TASK run on V_O defect in the interface region of a-HfO2 on a-InGa3Zn2O8, d = 4.1 Å from interface 1 into a-InGa3Zn2O8, first shell 1 Ga / 2 In (remark: one site in one model; a metastable level in HSE06; the glass itself may hold the carrier; the same calculation in HSE06 missed its lab check) finished: defect level (+1/0) above E_V of a-InGa3Zn2O8 = 1.87 eV
HISS run on Ga vacancy containing 2 extra H near the interface of an amorphous Al2O3 film on amorphous InGa3Zn2O8, 2.2 Å into the a-InGa3Zn2O8 from interface 1 (remark: one site in one model; includes a wider rearrangement of the stack; the same calculation in HSE06 missed its lab check) finished: defect level (+3/+2) above E_V of a-InGa3Zn2O8 = 1.16 eV, defect level (+2/+1) above E_V of a-InGa3Zn2O8 = 1.96 eV, defect level (+1/-1) above E_V of a-InGa3Zn2O8 = 1.87 eV